DFT (r2SCAN) run on NiCuSb2 [P-3m1] finished: DOS at EF with SOC = 0.35 per eV per atom
DFT (r2SCAN) run on Zn₉GaAl₂ [#123] finished: plasma frequency = 10.67 eV, RMS Fermi velocity = 15.2 ×10⁵ m/s, ρ0 × λ = 6.77 ×10⁻¹⁶ Ω m², minimum plasma frequency = 10.14 eV, largest principal plasma frequency = 10.93 eV, resistivity × MFP along the best axis = 6.48 ×10⁻¹⁶ Ω m²